DFT results

TiN(111) with a full monolayer of O at the next-layer N lattice sites and 1/3 ML H bonded to O, pentakis(dimethylamido)tantalum adsorbed, 0.93 nm² periodic slab model
functional: r2SCAN+rVV10
remark: not checked against measurements
molecular adsorption energy (negative if bound): -1.12 eV

bare Pt(111), HfCl4 adsorbed on a full inhibitor layer of butanethiol (bound by BuSH → C4H9S* + ½ H2; 5.4 per nm²), 1.67 nm² cell
functional: optB88-vdW//r2SCAN+rVV10
remark: not checked against measurements
molecular adsorption energy (negative if bound): -0.50 eV

amorphous HfO2 with 6.7 OH per nm², tetrakis(tert-butoxo)hafnium adsorbed on a full inhibitor layer of bis(dimethylamino)dimethylsilane (bound by SiMe2(NMe2)2 + H* → SiC4H12N* + C2H7N; 1.7 per nm²), less one molecule per cell,, 1.19 nm² cell
functional: ωB97M-V//r2SCAN+rVV10
remark: not checked against measurements; crowded by its periodic images; one patch of a glass that a learned potential made
molecular adsorption energy (negative if bound): -1.63 eV

amorphous Si₂N₂O (1.7 NH₂/nm², 3.4 OH/nm², 3.4 NH/nm²), Si3H8 adsorbed, 1.18 nm² periodic slab model
functional: rev-vdW-DF2//r2SCAN+rVV10
remark: not checked against measurements; one patch of a glass that a learned potential made; the slab has a lower form
molecular adsorption energy (negative if bound): -0.52 eV